## zinc-blende GaSb (F-43m), vacancy of Sb, charge -1, atom: Sb with 4 Ga at 2.64 to 2.70 Å, 4.3 Å from the defect
PBEsol ΔSCF on r²SCAN geometries results
remark: such values missed their lab check, which had only other elements; metastable, as the same atoms form a lower defect; one k-point can split like atoms by about 0.3 eV
ΔEB(Sb 3d) relative to the perfect crystal: -0.35 eV

## germanium (Ge), N–Sb complex (N_Ge–Sb_Ge), at the measured lattice, charge 0, atom: Sb with 3 Ge at 2.61 to 2.62 Å and 1 N at 3.13 Å, part of the defect
HSE06 ΔSCF on r²SCAN geometries results
remark: such values missed their lab check, which had only other elements; one k-point can split like atoms by about 0.3 eV
Sb 3d BE shift referenced to the antimony-on-germanium defect with charge +1: -1.00 eV